[DFT-PBEsol] orthorhombic C3Zr2 (Cmcm, No. 63) (remark: without LO-TO splitting): ω_max(Γ) = 1049 cm^-1
[PET-MAD-S 1.6+D3(BJ) (machine-learned potential)] rhombohedral As3Ga7P2Sb2 (R3m, No. 160) (remark: without LO-TO splitting): ω_max(Γ) = 367 cm^-1